DFT results

[DFT (PBEsol)] Sc4InGa3N8 in P2/m, no. 10: electron effective mass = 0.14 mₑ
[PET-MAD-S 1.6 (machine-learned potential)] Al6P5Sb in Pmm2, no. 25: volume per atom = 21.8 Å^3/atom
[HSE06@PBE] HfSSe in C2/m, no. 12, 2D form, thickness of 3 layers: calculated band gap E_g = 1.43 eV
[DFT (LDA)] Ba2PCl in R-3m, (11-20) surface, 4.6 Å film: surface formation energy = 0.59 J m-2
[DFT (PBE)] NbWS4 in Cm, no. 8, 2D form, thickness of 2 layers: electronic density of states near the Fermi level (within about 0.2 eV) = 0.459 states/eV per atom
[DFT (PBE)] zinc-blende cadmium sulphide in F-43m, no. 216, (1 1 0) facet, film 8.2 angstroms in thickness (remark: doubtful: it includes the strain energy of another functional's geometry): surface formation energy = 0.34 J m-2
[DFT (PBEsol)] HfZrN2 in Pmma, no. 51, Cl incorporated on the N sublattice (next to 4 Hf and 2 Zr), site fraction 1/16: energy of substitution = 4.15 eV
[HSE06@PBE] SnSi3O8 in Cmmm, no. 65: calculated largest energy gap near the Fermi level = 5.509 eV, calculated HOMO-LUMO energy gap ΔE_HL = 5.509 eV
[SevenNet-0 (machine-learned potential)] rh-indium(III) oxide, (0001) facet, film 7.3 angstroms in thickness: surface formation energy = 0.93 J m-2
[PBE0@PBE] GeSiO4 in Cmmm, no. 65, (0 1 0) facet, film 9.2 angstroms in thickness: calculated band gap E_g = 4.69 eV
[DFT (PBE)] magnesium titanate, 2D form: electron affinity χ = 1.60 eV
[MACE-MPA-0 (machine-learned potential)] Pb4SSe2Te in C2/m, no. 12 (remark: without LO-TO splitting): highest optical phonon frequency at Γ = 164 1/cm
[DFT (LDA)] In4AlP5 in R3m: electron effective mass = 0.06 mₑ
[DFT (PBE)] B1 lanthanum monotelluride, (0 0 1) facet, film 9.7 angstroms in thickness: electronic density of states near the Fermi level (within about 0.2 eV) = 0.620 states/eV per atom
[MACE-MPA-0 (machine-learned potential)] CoCu2 in P-3m1, no. 164, (11-20) facet, film 6.2 angstroms in thickness: surface formation energy = 1.81 J m-2
[r2SCAN+D3(BJ)] Cd3SSe2 in Cm, no. 8, neutral Cd vacancy (site 4 of 6), 36-atom supercell, referenced to the pure elements (remark: doubtful: it includes the strain energy of another functional's geometry): E_form = 4.06 eV
[DFT (PBEsol)] Ag2BiO3 in Pc, no. 7, neutral Bi vacancy (site 2 of 2), simulation box of 24 atoms: average outward movement of the atoms coordinating the defect site = 0.545 Å, largest displacement of a host atom = 1.250 Å
[SevenNet-l3i5 (machine-learned potential)] CdZn5S6 in P3m1, neutral Li interstitial, 36-atom cell, from the pure elements: E_form = -0.57 eV
[r2SCAN+SOC] niobium in Im-3m, no. 229, (0 0 1) facet, film 4.9 angstroms in thickness: electronic density of states near the Fermi level (within about 0.2 eV) = 0.880 states/eV per atom
[DFT (LDA)] FeNbSe4 in Cm, no. 8, 2D form, thickness of 5 layers (remark: doubtful: it includes the strain energy of another functional's geometry): cleavage energy E_cl = 0.22 J m-2
[DFT (PBEsol)] HfSiO4 in Cmmm: calculated band gap E_g = 1.60 eV; vs observed: HfSiO4 (amorphous): band gap 6.0 eV
[DFT (LDA)] Mg2SnSiN4 in I-4, no. 82: length of lattice vector a = 4.670 Å, cell parameter along the c axis = 8.755 Å
[HSE06@PBE] SnSiO4 in Pmn2_1, no. 31: calculated band gap E_g = 3.54 eV
[DFT (r2SCAN)] beta-silver telluride in P2_1/c, no. 14 (remark: doubtful): electronic density of states near the Fermi level (within about 0.4 eV) = 0.041 states/eV per atom
[DFT (LDA)] potassium hydrogen difluoride in I4/mcm, no. 140: length of lattice vector a = 5.462 Å, cell parameter along the c axis = 6.507 Å, ρ = 2.672 g/cm³, mean nearest-neighbour (NN) spacing = 1.519 Å, mean bond length at the K site for 8-fold coordination = 2.645 Å; vs observed: a = 5.67, c = 6.81 Å (tetragonal), density 2.37 g/cm³ (α, relative density)
[HSEsol] HfZrTiSnS8, 2D form: IP = 6.91 eV
[DFT (PBEsol)] Pt3PdSi4 in Pm: length of lattice vector a = 5.560 Å, lattice parameter b = 3.579 Å, cell parameter along the c axis = 5.956 Å, ρ = 11.27 g/cm³, mean nearest-neighbour (NN) spacing = 2.423 Å, mean bond length at the Pd site for 10-fold coordination = 2.659 Å
[optB88-vdW] TiTaGe2Si2 in F222: electronic density of states near the Fermi level (within about 0.4 eV) = 0.341 states/eV per atom
[PET-MAD-S 1.6 (machine-learned potential)] Sr2LaTaAs4 in C2/m, (100) surface, 14.3 Å film: surface formation energy = 1.29 J m-2
[DFT (PBEsol)] TiNbO4 in P-42_1m, no. 113: formation enthalpy = -2.91 eV atom⁻¹
[DFT (PBE)] Ca4Zr4S11O in P1: formation enthalpy = -1.86 eV atom⁻¹
[r2SCAN+rVV10] TaTiNb2C2 in P3m1, no. 156, W incorporated on the Ti sublattice (site 1 of 2), 16.7% W-doped: electronic density of states near the Fermi level (within about 0.4 eV) = 0.451 states/eV per atom